DFT results

α-cristobalite silicon(IV) oxide, (100) slab, 7.6 Å thick film; LDA; calculated band gap 6.08 eV; vs expt.: bulk SiO2 (phase not stated): band gap = 9.0 eV (300 K)
rock-salt rubidium fluoride; PBEsol; lattice constant a 5.609 Å; density 3.932 g/cm³; mean distance to the nearest neighbour 2.804 Å; mean distance from F to its 6 nearest neighbours 2.804 Å; vs expt.: a = 5.63 Å (NaCl structure, x-ray diffraction), density = 3.843 g/cm³ (rock salt, 300 K, X-ray density)